Relaxed structures from a DFT study of these cases:
- an N dangling bond (backed by two Al and one Ga) with added F near the interface of Si3N4 on the polar faces of Al0.25Ga0.75N
- an N dangling bond (backed by two Al and one Ga) near the interface of Si3N4 on the polar faces of Al0.25Ga0.75N

They can include metastable forms and reference structures, such as a clean host or a free molecule. Learned potentials proposed many of the starting structures, and made any amorphous part.

A periodic cell (Al20FGa55H20N146Si50, charge -2), relaxed in r2SCAN:
292
Lattice="11.4786 0 0 -0.4415 11.4701 0 -0.3003 -0.2072 23.7841" pbc="T T T"
H 7.333 10.32 0.03
N 10.208 1.22 0.483
N 0.05 6.635 0.541
Al 0.83 10.228 0.54
N 9.177 4.416 0.69
N 2.199 8.865 0.725
N 7.003 1.989 0.802
N 6.099 5.038 0.779
N 10.591 9.707 0.798
N 4.328 11.088 0.8
N 3.843 2.728 0.855
N 0.75 3.541 0.856
N 8.328 7.39 0.927
N 5.26 8.056 0.932
N 1.662 0.467 0.97
N 3.107 5.82 0.97
N 7.503 10.433 1.019
Ga 8.763 2.494 1.251
Ga 10.186 7.976 1.281
Al 9.34 10.916 1.282
Ga 6.57 0.275 1.433
Al 0.411 1.684 1.377
Ga 5.699 3.196 1.409
Ga 10.955 4.906 1.407
Ga 7.855 5.602 1.448
Ga 1.79 7.081 1.382
Ga 3.374 0.89 1.465
Ga 2.582 4.109 1.466
Al 4.773 6.285 1.46
Ga 7.014 8.646 1.549
Ga 3.893 9.342 1.513
N 9.229 10.956 3.24
N 0.365 1.772 3.287
N 8.8 2.527 3.266
N 10.974 4.859 3.323
N 10.112 7.845 3.29
N 6.54 0.213 3.385
N 3.511 0.971 3.403
N 5.673 3.332 3.37
N 2.584 4.066 3.418
N 7.834 5.559 3.376
N 4.836 6.337 3.386
N 1.75 7.123 3.38
N 3.917 9.325 3.436
N 6.963 8.622 3.464
N 0.911 10.093 3.497
Ga 10.606 9.672 3.845
Ga 1.689 0.418 3.888
Ga 10.109 1.238 3.939
Ga 7.009 2.019 3.93
Ga 9.212 4.298 3.949
Al 3.048 5.841 3.922
Ga 3.91 2.761 3.993
Ga 0.809 3.526 3.968
Al 6.101 5.067 3.977
Ga -0.029 6.638 3.984
Ga 8.363 7.361 3.969
Al 5.233 8.089 4.017
Al 2.142 8.879 4.011
Ga 7.484 10.445 3.966
Ga 4.351 11.148 4.037
N 1.706 0.491 5.915
N 10.103 1.236 5.907
N 6.993 1.964 5.912
N 3.905 2.76 5.943
N 0.779 3.556 5.933
N 9.258 4.307 5.91
N 6.114 5.048 5.868
N 3.007 5.845 5.859
N 8.342 7.362 5.92
N 5.205 8.133 5.904
N 2.196 8.834 5.937
N 10.526 9.655 5.881
N 7.425 10.462 5.933
N -0.022 6.565 5.952
N 4.376 11.133 6
Al 6.553 0.216 6.531
Ga 8.769 2.503 6.51
Ga 5.676 3.264 6.534
Ga 2.574 4.055 6.522
Al 10.988 4.813 6.52
Ga 7.881 5.566 6.495
Ga 4.779 6.325 6.516
Al 1.729 7.097 6.499
Ga 10.123 7.891 6.52
Ga 6.989 8.649 6.5
Al 3.903 9.367 6.533
Ga 0.835 10.15 6.484
Ga 9.224 10.913 6.532
Ga 3.455 0.969 6.564
Ga 0.393 1.743 6.557
N 6.538 0.218 8.444
N 10.991 4.793 8.425
N 7.826 5.555 8.439
N 1.727 7.092 8.396
N 3.929 9.332 8.429
N 3.427 1.005 8.54
N 0.415 1.705 8.544
N 8.756 2.504 8.462
N 5.631 3.286 8.501
N 2.612 4.008 8.493
N 4.827 6.316 8.485
N 10.106 7.91 8.479
N 6.945 8.627 8.456
N 0.848 10.194 8.511
N 9.211 10.918 8.502
Ga 9.199 4.312 9.026
Ga -0.041 6.605 9.027
Ga 8.317 7.363 9.011
Al 5.223 8.091 9.032
Ga 10.087 1.235 9.108
Ga 6.98 1.999 9.092
Al 3.898 2.758 9.106
Ga 0.841 3.518 9.132
Al 6.106 5.034 9.051
Ga 3.02 5.815 9.095
Ga 2.148 8.865 9.101
Ga 7.43 10.409 9.082
Ga 4.31 11.137 9.067
Al 1.717 0.45 9.159
Ga 10.567 9.696 9.174
N 6.121 5 10.948
N 8.335 7.38 10.925
N 5.2 8.084 10.922
N 3.897 2.766 11.011
N 9.188 4.309 10.953
N 2.957 5.841 11.047
N -0.025 6.641 10.955
N 4.257 11.047 11.013
N 1.683 0.452 11.098
N 10.062 1.293 11.06
N 7.031 1.978 11.07
N 0.812 3.495 11.138
N 2.169 8.806 11.083
N 7.423 10.408 11.052
N 10.554 9.754 11.213
Ga 10.96 4.865 11.526
Ga 6.458 0.163 11.596
Al 8.779 2.575 11.578
Ga 5.664 3.229 11.637
Ga 7.855 5.617 11.577
Ga 4.776 6.27 11.562
Ga 10.089 7.901 11.601
Ga 6.972 8.593 11.564
Al 3.916 9.264 11.609
Ga 3.47 0.967 11.71
Al 0.347 1.704 11.651
Al 1.66 7.073 11.68
Ga 2.594 4.057 11.789
Ga 9.125 11.02 11.755
Ga 0.936 10.116 11.875
H 0.226 1.508 13.23
H 3.726 1.128 13.293
N 6.076 0.001 13.427
N 8.925 2.937 13.385
N 6.953 8.271 13.449
N 10.775 5.194 13.451
N 8.055 5.758 13.494
N 4.989 6.103 13.461
N 9.967 7.808 13.495
N 1.373 7.15 13.552
N 4.034 8.687 13.562
N 5.556 3.14 13.735
N 2.933 4.27 13.666
N 9.002 -0.011 13.811
N 1.558 9.827 13.832
H -0.035 4.528 13.875
Si 9.131 4.557 13.933
H 6.528 3.389 13.958
Si 8.367 7.404 14.003
H 4.238 9.62 13.958
Si -0.235 6.835 14.115
Si 5.461 7.615 14.051
Si 4.533 4.653 14.222
H 0.427 2.643 14.294
Si 2.359 8.339 14.337
H 9.304 10.966 14.363
Si 5.577 1.335 14.451
Si 6.936 11.178 14.495
Si 8.819 1.714 14.566
N 0.53 3.384 15.001
N 7.239 1.382 15.145
Si 2.15 3.894 15.129
Si 0.883 10.592 15.134
N 1.508 0.796 15.389
N 10.658 10.638 15.536
N 9.182 4.311 15.601
N 3.34 2.732 15.72
N 8.422 7.833 15.706
N 4.632 0.459 15.774
N 10.077 1.829 15.759
N 5.646 7.657 15.761
N 6.558 10.169 15.793
N -0.411 6.776 15.86
Si 10.596 3.448 16.029
N 4.68 4.831 15.953
N 2.771 8.042 16.023
Si -0.125 0.797 16.144
Si 2.998 1.171 16.162
H 9.024 5.102 16.212
N 1.925 5.248 16.25
Si 7.002 8.577 16.302
Si 9.769 7.564 16.733
Si 4.325 7.933 16.758
N 1.262 10.01 16.783
Si 5.236 10.86 16.791
H 6.402 2.073 16.938
Si 4.508 3.342 16.851
Si 0.474 5.748 17.01
Si 3.414 5.393 17.068
Si -0.391 10.194 17.169
N 4.212 9.575 17.406
N 11.054 4.198 17.468
Si 2.472 9.169 17.546
N 5.671 2.372 17.588
H 6.799 6.012 17.664
N 10.235 8.904 17.746
N 2.582 1.341 17.811
N -0.177 0.318 17.853
N 9.378 6.412 17.928
N 6.811 0.125 18.024
N 4.027 6.699 17.962
N 7.051 8.759 18.01
N 3.46 3.998 18.063
H 2.081 0.582 18.252
N 0.581 6.75 18.436
H 8.717 2.124 18.556
Si 7.905 5.969 18.634
Si 7.325 10.362 18.73
Si 2.651 2.722 18.819
Si 10.045 3.869 18.916
Si 5.88 1.28 19.024
N 9.635 2.191 18.985
N 8.335 4.41 19.194
Si 10.543 6.504 19.223
Si 10.353 0.663 19.295
N 2.084 8.851 19.272
N 8.925 10.672 19.328
Si 10.033 9.275 19.436
Si 6.48 8.114 19.586
Si 4.248 6.279 19.692
N 4.966 -0.052 19.817
N 1.276 3.019 19.84
Si 1.575 7.278 19.807
N 10.912 4.971 19.927
N 3.795 2.287 19.997
N 5.396 4.894 20.022
N 2.533 5.86 20.137
N 7.47 6.831 20.081
N 4.878 7.912 20.14
N 6.384 2.478 20.237
N 9.851 7.761 20.151
N 6.611 9.752 20.17
Si 7.091 4.047 20.305
N -0.109 9.927 20.252
N 2.118 0.305 20.417
Si 1.104 4.65 20.481
Si 4.875 3.362 20.63
Si 3.749 0.714 20.679
Si 4.775 9.751 20.675
Si 1.609 10.053 20.666
Si 1.108 1.583 20.943
H -0.529 10.586 20.915
N 10.965 0.938 21.013
Si 8.663 7.35 21.321
N 0.658 7.375 21.4
H 0.079 8.213 21.351
N 3.193 9.891 21.543
Si 7.249 10.08 21.778
N 8.373 0.268 22.023
N 7.34 4.322 22.041
N 0.758 4.838 22.189
N 9.535 6.023 22.214
N 8.111 8.687 22.154
N 4.5 3.648 22.285
N 5.548 10.17 22.274
H 7.568 0.8 22.374
N 4.071 0.945 22.353
Si 9.808 1.247 22.398
N 1.661 2.312 22.412
N 10.103 3.041 22.388
H 5.461 6.137 22.398
Si -0.178 6.252 22.52
F 0.855 10.086 22.494
Si 8.955 4.403 22.7
Si 5.76 4.752 22.813
Si 4.072 10.833 22.836
Si 3.415 2.41 22.923
Si 0.362 3.36 22.918
H 2.145 8.47 23.53
H 7.958 7.355 23.701
H 4.991 7.913 23.695

A periodic cell (Al20FGa55H20N146Si50, charge +2), relaxed in r2SCAN:
292
Lattice="11.4786 0 0 -0.4415 11.4701 0 -0.3003 -0.2072 23.7841" pbc="T T T"
H 7.254 10.32 0.012
N 10.204 1.204 0.464
N 0.043 6.64 0.529
N 9.174 4.411 0.673
N 6.991 1.986 0.774
N 3.834 2.726 0.829
N 0.748 3.528 0.834
N 6.089 5.033 0.757
N 2.132 8.909 0.845
N 4.301 11.089 0.774
N 8.305 7.375 0.91
N 5.25 8.049 0.899
N 10.594 9.693 0.904
N 1.65 0.434 0.977
N 3.096 5.813 0.961
N 7.463 10.429 0.993
Ga 8.74 2.509 1.244
Ga 10.137 7.83 1.325
Al 9.229 11 1.294
Ga 6.536 0.285 1.424
Al 0.398 1.694 1.36
Ga 5.693 3.198 1.397
Ga 10.949 4.874 1.4
Ga 7.836 5.578 1.44
Al 4.778 6.281 1.447
Ga 1.781 7.069 1.379
Ga 3.384 0.913 1.453
Ga 2.572 4.09 1.46
Ga 6.993 8.637 1.541
Ga 3.915 9.336 1.497
Al 0.89 10.2 1.466
N 8.796 2.519 3.244
N 9.237 10.938 3.209
N 0.365 1.762 3.269
N 10.968 4.854 3.307
N 10.111 7.852 3.281
N 6.534 0.213 3.365
N 3.499 0.966 3.389
N 5.669 3.327 3.35
N 2.581 4.067 3.4
N 7.829 5.553 3.36
N 4.824 6.334 3.362
N 1.743 7.12 3.366
N 6.953 8.618 3.445
N 3.906 9.328 3.418
N 0.882 10.092 3.35
Ga 1.695 0.464 3.942
Ga 10.102 1.245 3.938
Ga 7.003 2.019 3.933
Al 3.047 5.836 3.934
Ga 10.556 9.657 3.932
Ga 3.913 2.766 3.993
Ga 0.807 3.527 3.969
Ga 9.204 4.292 3.95
Al 6.093 5.063 3.971
Ga -0.028 6.615 3.991
Ga 8.337 7.349 3.973
Al 5.223 8.085 4.013
Al 2.153 8.862 4.009
Ga 7.461 10.438 3.964
Ga 4.353 11.15 4.038
N 1.7 0.469 5.902
N 10.103 1.232 5.887
N 6.993 1.964 5.9
N 3.9 2.759 5.931
N 0.781 3.55 5.919
N 9.257 4.304 5.896
N 6.111 5.049 5.855
N 3.003 5.849 5.851
N -0.024 6.565 5.938
N 8.343 7.365 5.907
N 5.197 8.133 5.891
N 2.172 8.855 5.904
N 10.543 9.658 5.878
N 7.429 10.461 5.914
N 4.375 11.135 5.986
Al 6.554 0.218 6.529
Ga 8.767 2.504 6.51
Ga 5.676 3.266 6.533
Ga 2.574 4.057 6.526
Al 10.986 4.808 6.52
Ga 7.879 5.563 6.493
Ga 4.78 6.325 6.518
Al 1.726 7.1 6.497
Ga 10.118 7.879 6.529
Ga 6.984 8.648 6.499
Al 3.901 9.37 6.526
Ga 9.217 10.922 6.539
Ga 3.462 0.971 6.567
Ga 0.388 1.745 6.561
Ga 0.838 10.151 6.551
N 6.542 0.218 8.433
N 10.996 4.795 8.417
N 7.832 5.558 8.43
N 1.731 7.098 8.386
N 6.95 8.629 8.444
N 3.928 9.333 8.416
N 3.428 1.007 8.53
N 0.422 1.705 8.532
N 8.763 2.505 8.452
N 5.636 3.287 8.493
N 2.616 4.011 8.488
N 4.831 6.319 8.478
N 10.111 7.915 8.47
N 0.852 10.197 8.525
N 9.219 10.92 8.49
Ga 9.203 4.315 9.022
Al 6.113 5.037 9.044
Ga -0.036 6.607 9.023
Ga 8.32 7.364 9.007
Al 5.228 8.095 9.025
Ga 10.093 1.24 9.108
Ga 6.987 2 9.084
Al 3.904 2.761 9.1
Ga 0.844 3.521 9.129
Ga 3.026 5.818 9.086
Ga 2.158 8.861 9.107
Ga 7.435 10.411 9.074
Ga 4.315 11.138 9.059
Al 1.724 0.46 9.169
Ga 10.564 9.697 9.181
N 9.197 4.315 10.949
N 6.133 5.005 10.943
N -0.015 6.646 10.949
N 8.346 7.385 10.92
N 5.214 8.088 10.916
N 3.907 2.769 11.009
N 2.971 5.842 11.046
N 7.438 10.412 11.038
N 4.266 11.052 11.004
N 1.696 0.462 11.105
N 10.075 1.3 11.055
N 7.043 1.98 11.062
N 0.823 3.501 11.137
N 2.181 8.807 11.08
N 10.562 9.757 11.206
Ga 10.966 4.871 11.517
Ga 4.792 6.276 11.543
Ga 6.473 0.164 11.572
Al 8.789 2.581 11.573
Ga 5.681 3.233 11.614
Ga 7.867 5.625 11.566
Ga 10.1 7.905 11.59
Ga 6.987 8.602 11.553
Al 3.93 9.27 11.595
Ga 3.488 0.968 11.704
Al 0.355 1.713 11.656
Al 1.67 7.073 11.666
Ga 9.136 11.028 11.743
Ga 2.608 4.058 11.76
Ga 0.943 10.12 11.85
H 0.232 1.533 13.24
H 3.79 1.147 13.295
N 6.1 -0.009 13.407
N 8.93 2.95 13.384
N 10.781 5.205 13.448
N 6.973 8.291 13.448
N 8.064 5.779 13.493
N 5.009 6.109 13.455
N 9.986 7.813 13.49
N 1.397 7.137 13.551
N 4.052 8.69 13.555
N 5.58 3.143 13.734
N 2.97 4.28 13.677
N 9.023 -0.002 13.797
N 1.562 9.82 13.812
H 6.559 3.38 13.941
H -0.032 4.534 13.861
Si 9.138 4.568 13.93
H 4.256 9.627 13.943
Si 8.386 7.424 14.004
Si 5.485 7.632 14.04
Si -0.221 6.837 14.113
Si 4.592 4.652 14.223
H 0.441 2.667 14.29
Si 2.381 8.343 14.308
H 9.324 10.973 14.345
Si 5.599 1.331 14.409
Si 6.961 11.176 14.472
Si 8.833 1.719 14.554
N 0.54 3.405 15.005
N 7.25 1.378 15.128
Si 2.144 3.934 15.14
Si 0.881 10.598 15.102
N 1.517 0.803 15.366
N 10.658 10.65 15.527
N 9.19 4.331 15.602
N 3.331 2.771 15.722
N 8.458 7.861 15.711
N 4.648 0.484 15.752
N 10.084 1.843 15.765
N 5.683 7.655 15.753
N 6.578 10.178 15.782
N -0.388 6.798 15.868
Si 10.599 3.465 16.028
N 4.72 4.84 15.953
N 2.805 8.045 16.005
Si -0.116 0.81 16.127
Si 3.014 1.179 16.119
H 9.028 5.129 16.202
N 1.947 5.278 16.259
Si 7.029 8.591 16.293
Si 9.797 7.589 16.746
Si 4.371 7.934 16.748
N 1.272 10.021 16.742
Si 4.544 3.356 16.842
Si 5.266 10.88 16.763
H 6.422 2.068 16.923
Si 0.48 5.762 17.011
Si 3.447 5.409 17.059
Si -0.378 10.202 17.148
N 4.227 9.591 17.362
N 11.067 4.216 17.468
Si 2.495 9.17 17.45
N 5.681 2.353 17.572
H 6.812 6.033 17.664
N 2.582 1.36 17.772
N 10.287 8.919 17.79
N -0.148 0.32 17.856
N 9.397 6.443 17.948
N 6.836 0.124 18.025
N 3.488 4.007 18.047
N 4.057 6.712 17.955
N 7.07 8.771 18.005
H 1.944 0.658 18.124
N 0.593 6.754 18.449
H 8.748 2.139 18.493
Si 7.92 5.983 18.629
Si 7.358 10.365 18.732
Si 2.662 2.732 18.792
Si 10.056 3.885 18.906
Si 5.899 1.273 19.012
N 9.641 2.207 18.976
N 8.354 4.426 19.19
Si 10.557 6.522 19.238
N 2.108 8.851 19.18
Si 10.358 0.686 19.277
N 8.965 10.678 19.354
Si 10.092 9.307 19.483
Si 6.496 8.133 19.57
Si 4.272 6.285 19.68
N 4.969 -0.069 19.808
N 1.299 3.031 19.826
Si 1.601 7.274 19.79
N 10.931 4.982 19.93
N 3.822 2.298 19.955
N 5.421 4.905 20.003
N 2.56 5.864 20.123
N 7.493 6.858 20.082
N 4.889 7.927 20.128
N 6.396 2.48 20.217
N 9.868 7.786 20.182
N 6.628 9.761 20.169
N 2.133 0.326 20.348
Si 7.114 4.043 20.291
N -0.034 9.89 20.416
Si 1.707 10.07 20.421
Si 1.129 4.657 20.474
Si 3.764 0.742 20.645
Si 4.889 3.375 20.605
Si 4.767 9.736 20.66
Si 1.115 1.593 20.909
N 10.979 0.932 20.992
H -0.409 10.652 20.995
Si 8.662 7.358 21.336
N 0.677 7.369 21.387
H 0.162 8.249 21.382
N 3.119 9.881 21.524
Si 7.232 10.087 21.777
N 8.363 0.267 22.021
N 7.343 4.322 22.026
N 0.771 4.835 22.184
N 9.54 6.024 22.208
N 8.093 8.689 22.187
N 4.06 0.948 22.323
N 4.498 3.652 22.258
N 5.508 10.155 22.257
H 7.565 0.811 22.376
Si 9.805 1.245 22.371
N 1.657 2.292 22.396
N 10.104 3.033 22.369
H 5.463 6.142 22.378
Si -0.173 6.249 22.499
Si 8.953 4.398 22.685
Si 5.76 4.755 22.791
Si 4.032 10.834 22.811
Si 3.416 2.417 22.895
Si 0.361 3.352 22.895
F 10.624 9.55 23.235
H 1.885 8.703 23.607
H 7.934 7.347 23.685
H 4.984 7.906 23.662

A periodic cell (Al20FGa55H20N146Si50, charge -1, net moment 1 μB), relaxed in r2SCAN:
292
Lattice="11.4786 0 0 -0.4415 11.4701 0 -0.3003 -0.2072 23.7841" pbc="T T T"
H 7.326 10.309 0.025
N 10.209 1.208 0.485
N 0.044 6.625 0.537
Al 0.792 10.164 0.61
N 9.17 4.409 0.688
N 2.189 8.848 0.738
N 6.992 1.984 0.792
N 6.09 5.031 0.774
N 4.304 11.082 0.786
N 3.831 2.711 0.851
N 0.739 3.533 0.857
N 8.312 7.378 0.922
N 5.252 8.049 0.922
N 10.558 9.689 0.869
N 3.103 5.806 0.961
N 7.483 10.427 1.014
N 1.65 0.445 1.114
Ga 8.746 2.498 1.25
Ga 10.161 7.946 1.29
Al 9.31 10.913 1.293
Ga 6.562 0.271 1.424
Al 0.344 1.734 1.415
Ga 5.699 3.199 1.408
Ga 10.943 4.908 1.406
Ga 7.844 5.594 1.446
Ga 1.784 7.06 1.377
Ga 3.438 0.905 1.504
Ga 2.575 4.105 1.468
Al 4.766 6.279 1.455
Ga 7.003 8.638 1.547
Ga 3.893 9.329 1.505
N 9.212 10.971 3.243
N 0.359 1.777 3.303
N 8.793 2.532 3.261
N 10.969 4.862 3.32
N 10.108 7.846 3.295
N 6.53 0.218 3.376
N 3.507 0.982 3.42
N 5.668 3.337 3.365
N 2.578 4.071 3.417
N 7.828 5.562 3.373
N 4.829 6.341 3.379
N 1.742 7.136 3.372
N 3.914 9.333 3.426
N 0.916 10.15 3.413
N 6.956 8.625 3.46
Ga 10.592 9.684 3.813
Ga 7.003 2.023 3.933
Al 3.043 5.851 3.924
Ga 1.691 0.456 3.954
Ga 10.09 1.245 3.954
Ga 3.912 2.782 4.006
Ga 0.804 3.544 3.981
Ga 9.205 4.304 3.952
Al 6.096 5.074 3.977
Ga -0.034 6.639 3.988
Ga 8.354 7.364 3.973
Al 5.228 8.091 4.016
Al 2.141 8.894 3.985
Ga 7.471 10.447 3.969
Ga 4.356 11.149 4.047
N 10.54 9.667 5.85
N 1.703 0.496 5.931
N 10.1 1.244 5.91
N 6.99 1.969 5.909
N 3.902 2.768 5.946
N 0.777 3.563 5.935
N 9.255 4.313 5.908
N 6.111 5.055 5.865
N 3.002 5.855 5.854
N -0.025 6.571 5.948
N 8.338 7.372 5.918
N 5.196 8.14 5.899
N 2.177 8.858 5.907
N 7.423 10.467 5.929
N 4.373 11.141 5.998
Al 6.553 0.222 6.537
Ga 8.764 2.511 6.517
Ga 5.676 3.273 6.54
Ga 2.571 4.067 6.531
Al 10.983 4.821 6.526
Ga 7.879 5.574 6.498
Ga 4.776 6.332 6.518
Al 1.724 7.11 6.491
Ga 10.122 7.902 6.511
Ga 6.982 8.655 6.503
Al 3.895 9.374 6.529
Ga 0.828 10.157 6.519
Ga 9.225 10.917 6.527
Ga 3.46 0.98 6.578
Ga 0.385 1.756 6.572
N 6.537 0.224 8.443
N 10.99 4.8 8.425
N 7.826 5.561 8.438
N 1.727 7.103 8.386
N 3.924 9.337 8.421
N 3.427 1.012 8.542
N 0.415 1.712 8.546
N 8.755 2.51 8.462
N 5.632 3.292 8.5
N 2.611 4.015 8.494
N 4.827 6.322 8.481
N 10.107 7.921 8.468
N 6.944 8.633 8.453
N 0.847 10.201 8.518
N 9.213 10.921 8.492
Ga 9.198 4.319 9.03
Ga -0.041 6.614 9.024
Ga 8.318 7.369 9.01
Al 5.222 8.097 9.032
Ga 10.085 1.239 9.111
Ga 6.979 2.005 9.097
Al 3.899 2.766 9.111
Ga 0.84 3.527 9.139
Al 6.107 5.041 9.053
Ga 3.02 5.824 9.094
Ga 2.15 8.868 9.109
Ga 7.431 10.414 9.082
Ga 4.311 11.14 9.071
Al 1.717 0.459 9.168
Ga 10.563 9.701 9.182
N 6.124 5.005 10.948
N 8.34 7.384 10.923
N 5.204 8.089 10.92
N 3.899 2.771 11.012
N 9.19 4.314 10.954
N 2.959 5.846 11.044
N -0.023 6.646 10.95
N 7.427 10.412 11.048
N 4.259 11.051 11.012
N 1.685 0.457 11.1
N 10.063 1.296 11.058
N 7.033 1.982 11.07
N 0.813 3.499 11.139
N 2.173 8.81 11.083
N 10.555 9.758 11.212
Ga 10.961 4.871 11.526
Ga 6.461 0.167 11.595
Al 8.781 2.579 11.58
Ga 5.667 3.234 11.639
Ga 7.858 5.622 11.58
Ga 4.778 6.274 11.561
Ga 10.093 7.905 11.603
Ga 6.977 8.597 11.563
Al 3.921 9.269 11.611
Ga 3.473 0.972 11.713
Al 0.347 1.709 11.655
Al 1.662 7.076 11.678
Ga 2.597 4.062 11.79
Ga 9.126 11.025 11.758
Ga 0.939 10.12 11.873
H 0.223 1.508 13.232
H 3.727 1.129 13.294
N 6.082 0.001 13.425
N 8.931 2.94 13.387
N 6.963 8.274 13.448
N 10.781 5.196 13.452
N 8.062 5.763 13.496
N 4.994 6.105 13.46
N 1.381 7.15 13.55
N 9.977 7.812 13.496
N 4.044 8.689 13.56
N 5.564 3.141 13.734
N 2.939 4.272 13.664
N 9.008 -0.009 13.807
N 1.565 9.828 13.822
H -0.029 4.529 13.872
Si 9.136 4.56 13.934
H 6.535 3.39 13.956
Si 8.378 7.407 14.004
Si 5.472 7.615 14.047
H 4.247 9.622 13.957
Si -0.227 6.835 14.116
Si 4.541 4.653 14.221
H 0.431 2.643 14.294
Si 2.369 8.339 14.326
Si 5.585 1.336 14.45
H 9.309 10.967 14.358
Si 6.943 11.178 14.491
Si 8.824 1.716 14.566
N 0.536 3.384 15.001
N 7.245 1.381 15.146
Si 2.157 3.893 15.125
Si 0.883 10.595 15.119
N 1.509 0.798 15.383
N 10.657 10.638 15.529
N 9.19 4.312 15.602
N 3.35 2.731 15.714
N 8.438 7.837 15.709
N 4.64 0.457 15.773
N 10.081 1.829 15.765
N 5.665 7.65 15.758
N 6.57 10.168 15.79
N -0.402 6.775 15.864
Si 10.603 3.447 16.028
N 4.688 4.829 15.953
N 2.786 8.038 16.014
Si -0.121 0.796 16.142
Si 3.003 1.171 16.153
H 9.03 5.103 16.213
N 1.931 5.246 16.251
Si 7.015 8.577 16.299
Si 9.781 7.562 16.739
Si 4.516 3.338 16.849
Si 4.347 7.922 16.754
N 1.266 10.008 16.761
Si 5.248 10.857 16.783
H 6.408 2.067 16.934
Si 0.48 5.742 17.01
Si 3.421 5.386 17.064
Si -0.387 10.186 17.155
N 4.224 9.569 17.392
N 11.061 4.192 17.472
Si 2.486 9.157 17.485
N 5.679 2.365 17.588
H 6.803 6.009 17.664
N 2.577 1.345 17.8
N 10.259 8.898 17.761
N -0.171 0.304 17.855
N 9.383 6.411 17.934
N 6.829 0.117 18.027
N 4.036 6.693 17.958
N 7.06 8.754 18.009
N 3.466 3.994 18.062
H 2.047 0.596 18.222
N 0.583 6.74 18.442
H 8.741 2.115 18.5
Si 7.91 5.965 18.633
Si 7.34 10.351 18.733
Si 2.652 2.72 18.814
Si 10.047 3.863 18.914
Si 5.897 1.272 19.017
N 9.634 2.183 18.983
N 8.339 4.405 19.194
Si 10.546 6.497 19.229
N 2.099 8.837 19.214
Si 10.351 0.656 19.289
N 8.943 10.655 19.343
Si 10.062 9.269 19.454
Si 6.485 8.107 19.581
Si 4.254 6.27 19.685
N 4.969 -0.06 19.812
Si 1.582 7.264 19.799
N 1.285 3.008 19.857
N 10.915 4.961 19.932
N 3.795 2.29 19.995
N 5.401 4.889 20.025
N 2.54 5.851 20.133
N 7.474 6.826 20.082
N 4.88 7.907 20.133
N 6.386 2.47 20.239
N 9.861 7.755 20.164
N 6.612 9.745 20.169
Si 7.094 4.04 20.301
N -0.066 9.889 20.308
N 2.126 0.305 20.371
Si 1.107 4.64 20.48
Si 1.667 10.049 20.505
Si 4.879 3.357 20.625
Si 3.754 0.721 20.66
Si 4.769 9.733 20.659
Si 1.102 1.559 20.933
N 10.961 0.922 21.003
H -0.459 10.551 20.982
Si 8.663 7.344 21.322
N 0.678 7.361 21.409
H 0.131 8.223 21.383
N 3.157 9.871 21.515
Si 7.236 10.064 21.779
N 8.363 0.254 22.031
N 7.333 4.317 22.041
N 0.762 4.814 22.192
N 9.537 6.011 22.213
N 8.104 8.677 22.163
N 4.05 0.928 22.343
N 4.492 3.635 22.283
N 5.521 10.148 22.268
H 7.558 0.795 22.368
Si 9.8 1.232 22.383
N 1.632 2.247 22.444
N 10.092 3.024 22.388
H 5.447 6.131 22.396
Si -0.174 6.237 22.513
Si 8.947 4.396 22.697
F 0.761 10.275 22.699
Si 5.752 4.747 22.806
Si 4.041 10.813 22.814
Si 3.413 2.397 22.914
Si 0.344 3.34 22.914
H 2.107 8.482 23.532
H 7.945 7.351 23.696
H 4.987 7.905 23.686
